First-principles data

- SnO2 (tetragonal, P42/mnm) with 4.17% Nb occupancy of the Sn site (1.1×10²¹ cm⁻³), periodically repeated neutral dopants, lattice constants fixed at the undoped r2SCAN values, no SOC: LAK on r2SCAN geometries (remark: not checked against measurements; dopant states pin the Fermi level, so the carrier count is an estimate) mean energy of the lowest majority-spin Nb d level in the conduction band (above the valence band edge) 2.64 eV, bottom of the lowest majority-spin Nb d level in the conduction band (above the valence band edge) 2.61 eV, top of the lowest majority-spin Nb d level in the conduction band (above the valence band edge) 2.65 eV, filling of the lowest majority-spin Nb d level in the conduction band 89 %, share on Nb of the lowest majority-spin Nb d level in the conduction band 76 %
- InGaZnO4 (R3m) with Nb on 6.25% of the Zn sites (7.7×10²⁰ cm⁻³), crystal with Ga and Zn in separate layers, periodic array of neutral dopants, at the undoped r2SCAN lattice, no spin-orbit coupling: r2SCAN (remark: not checked against measurements; dopant states pin the Fermi level, so the carrier count is an estimate) mean energy of the lowest majority-spin Nb d level in the conduction band (above the valence band edge) 3.04 eV, bottom of the lowest majority-spin Nb d level in the conduction band (above the valence band edge) 3.03 eV, top of the lowest majority-spin Nb d level in the conduction band (above the valence band edge) 3.05 eV, filling of the lowest majority-spin Nb d level in the conduction band 74 %, share on Nb of the lowest majority-spin Nb d level in the conduction band 75 %